First-principles data

Calculations on Ge41Sb27S25Te7 glass with r2SCAN with HSE06's shift (remark: a learned potential made the glass; this method failed a lab check: Tauc gap, between like materials) yield a calculated Tauc bandgap Eg of 0.403 eV.

Calculations on electrons in 6H-CdI2 (P3m1) with HSE06+SOC yield a thermopower S with 1e+18 carriers/cm³ at 300 K of -517 uV/K, a thermopower S with 1e+19 carriers/cm³ at 300 K of -321 uV/K, a thermopower S with 1e+20 carriers/cm³ at 300 K of -138 uV/K and a thermopower S with 1e+21 carriers/cm³ at 300 K of -41 uV/K.

With r2SCAN+U, we obtain for TaNbV2O6 (R3) a Ta c-axis RMS displacement at 298 K of 0.056 Å, a root-mean-square displacement of tantalum perpendicular to the c axis at 298 K of 0.059 Å, a Nb c-axis RMS displacement at 298 K of 0.057 Å, a root-mean-square displacement of niobium perpendicular to the c axis at 298 K of 0.062 Å, a V c-axis RMS displacement at 298 K of 0.065 Å and a root-mean-square displacement of vanadium perpendicular to the c axis at 298 K of 0.067 Å.

Calculations on electrons in BaAl(BO3)F2 (P-62c) with r2SCAN+SOC yield a peak thermoelectric power factor per relaxation time at 900 K for a thermopower magnitude of 100 μV/K or more of 14 ×10¹⁰ W/(m K² s).

Calculations on intermetallic SrAuSn2 (Cmcm) with r2SCAN yield a modulus of the gold nuclear quadrupole coupling e²Qq/h of 88.1 MHz and a highest NQR transition frequency for Au of 44.1 MHz.

Calculations on amorphous Ti0.9Mg0.1O1.9/4H-SiC with r2SCAN with hybrid band edges (remark: a learned potential made the glass; this method failed a lab check: barrier for electrons) yield a CBO (Ti0.9Mg0.1O1.9 − 4H-SiC) of -0.378 eV.

With r2SCAN with HSE06 band edges, we obtain for Eu replacing Sc in scandium gallium nitride ScGa7N8 (Cm) (under the most favorable growth conditions for the defect) a formation energy (charge +1, Fermi level at VBM) of 0.78 eV.

Calculations on Fm-3m HfO2(111) on F-43m InSb(111)A with r2SCAN+rVV10 yield an interface dipole Δ of -0.48 eV.

Calculations on intermetallic TaFeIrPt (Pmmm) with r2SCAN yield a Vzz at the Ir nucleus of 3.96 ×10²¹ V/m², an asymmetry parameter of the electric field gradient at Ir of 0.94, a modulus of the iridium nuclear quadrupole coupling e²Qq/h of 78.0 MHz, a highest NQR transition frequency for Ir of 44.4 MHz, a Vzz at the Pt nucleus of 7.95 ×10²¹ V/m² and an asymmetry parameter of the electric field gradient at Pt of 0.49.

Calculations on intermetallic Mg6ZnIn5 (P2/m) with r2SCAN yield an energy of the lowest plasmon mode of 11.56 eV.

With r2SCAN+SOC, we obtain for intermetallic Ni5Pt2Cu2 (C2/m) a Pt orbital magnetic moment (spin quantization axis along [0.62 0 1]) of 0.086 μB, a Cu orbital magnetic moment (spin quantization axis along [0.62 0 1]) of -0.004 μB, a Pt orbital magnetic moment (spin quantization axis along [−0.40 0 1]) of 0.107 μB and a Cu orbital magnetic moment (spin quantization axis along [−0.40 0 1]) of -0.001 μB.

With r2SCAN, we obtain for intermetallic Hf2RuPt (Cmcm) a Vzz at the Pt nucleus of 28.5 ×10²¹ V/m² and an asymmetry parameter of the electric field gradient at Pt of 0.16.

With GW (G0W0 from r2SCAN), we obtain for the copper zinc gallium telluride CuZn2GaTe4 (I-42m) a calculated band gap of 1.89 eV.

With r2SCAN, we obtain for scheelite-type KReO4 (temperature: 300 K) a phonon frequency at 50% of cumulative κ_lat (grain size 100 nm) of 39 1/cm and a phonon frequency at 90% of cumulative κ_lat (grain size 100 nm) of 352 1/cm.

With r2SCAN, we obtain for V6GeSi (Pm-3) a spin stiffness D of 657 meV Å² and a micromagnetic exchange constant of 3.5 pJ/m.

With r2SCAN, we obtain for the 193Ir Mössbauer spectrum of intermetallic NbIr2Cu (I4/mmm) an electric quadrupole splitting at the iridium nucleus of 2.25 mm/s, a Vzz at the Ir nucleus of 14.6 ×10²¹ V/m² and an asymmetry parameter of the electric field gradient at Ir of 0.00.

Calculations on O on N's site in C6H4Ag2N8 (Pna21) (site 4a at 0.15 0.28 0.47, in equilibrium with the phases into which the crystal would decompose) with r2SCAN+rVV10 with HSE06 band edges yield a formation energy (charge +1, Fermi level at VBM) of 0.02 eV.

With r2SCAN+rVV10, we obtain for rhombohedral Ca2AsI(10-14) covered by monoclinic B4C(010) an interface dipole Δ of 1.60 eV.

With HSE06+SOC, we obtain for intermetallic MoAl5 (P6322) an intrinsic Saa(300 K) of 5 uV/K and an undoped c-axis Seebeck coefficient at 900 K of -5 uV/K.

With r2SCAN, we obtain for the 197Au Mössbauer spectrum of PtAuGa2 (C2/m) an electric quadrupole splitting at the gold nucleus of -3.74 mm/s, a Vzz at the Au nucleus of -35.2 ×10²¹ V/m² and an asymmetry parameter of the electric field gradient at Au of 0.04.

With r2SCAN with HSE06 band edges, we obtain for Gd replacing Hg in magnesium mercury oxide Mg3HgO4 (Cmmm) (in equilibrium with the host's decomposition products) (remark: further charges may be stable) a formation energy (charge +1, Fermi level at VBM) of -0.89 eV and a formation energy (charge 0, Fermi level at VBM) of 1.25 eV.

With r2SCAN+rVV10 with HSE06 band edges, we obtain for cubic HfRu(110) deposited on monoclinic Bi2In4S9(001) (remark: this method failed a lab check: a barrier's change between two metals on one substrate) an Ec − EF at the interface of 0.23 eV.

Calculations on CaMnNiP2 (I-4m2) with r2SCAN+SOC yield an orbital magnetic moment of manganese with spins along c of 0.004 μB, an orbital magnetic moment of phosphorus with spins along c of -0.002 μB, a mL(Mn) with spins along the a direction of 0.016 μB and a mL(P) with spins along the a direction of -0.001 μB.

With r2SCAN+SOC, we obtain for YCo4 (I4/mmm) an orbital magnetic moment of yttrium with spins along c of -0.011 μB and a mL(Y) with spins along the a direction of -0.016 μB.

With r2SCAN, we obtain for ScNi2B2C (I4/mmm) an energy of the lowest plasmon mode of 14.83 eV and a hyperbolic bandwidth of 0.00 eV.

With r2SCAN, we obtain for Y2MoCrC3 (Cm) a spin stiffness D of 453 meV Å² and a micromagnetic exchange constant of 1.7 pJ/m.

With HSE06+SOC, we obtain for holes in strontium zirconium oxide SrZrO3 (Cmcm) a (PF/τ)_max (900 K) of 55 ×10¹⁰ W/(m K² s).

With HSE06+SOC, we obtain for holes in Cu2HgGeTe2S2 (Fmm2) a thermopower S with 1e+18 carriers/cm³ at 300 K of 410 uV/K, a thermopower S with 1e+19 carriers/cm³ at 300 K of 227 uV/K, a thermopower S with 1e+20 carriers/cm³ at 300 K of 113 uV/K and a thermopower S with 1e+21 carriers/cm³ at 300 K of 68 uV/K.

Calculations on the sodium silver iridium fluoride NaAgIrF6 (P-31c) with r2SCAN yield a calculated band gap including spin-orbit coupling of 0.49 eV.

Calculations on RbVP2S7 (C2) with r2SCAN+rVV10 yield a P a-axis RMS displacement at 298 K of 0.099 Å, an RMS atomic displacement (P, b axis, 298 K) of 0.106 Å, a P c-axis RMS displacement at 298 K of 0.123 Å, a S a-axis RMS displacement at 298 K of 0.132 Å, an RMS atomic displacement (S, b axis, 298 K) of 0.133 Å and a S c-axis RMS displacement at 298 K of 0.140 Å.

Calculations on Sr3Bi2Te2S4 (R-3m) with r2SCAN+rVV10 and r2SCAN yield a hole polaron effective mass of 1.7 m_e.

Calculations on Al replacing Zr in Ba6SrZr(BO3)6 (R-3) (under the most favorable growth conditions for the defect) with r2SCAN with HSE06 band edges (remark: further charges may be stable) yield a formation energy (charge 0, Fermi level at VBM) of 0.48 eV.